Simulation summary

intermetallic Mn$_2$TaAl in Fm-3m
functional: DFT (PBEsol)
magnetic moment: 0.50 Bohr magnetons per atom

barium chromium ruthenium hydride BaCrRuH$_7$ in P4$_2$/mmc
functional: r2SCAN meta-GGA
formation energy per atom: -0.19 eV per atom